Simulation summary

- WSSe monolayer (Se side down) on a RhTe₂ electrode: r²SCAN+rVV10 with HSE06 band edges (remark: this method failed a lab check: a barrier's change between two contacts, against spectra) electron barrier height 1.473 eV, hole barrier height 0.457 eV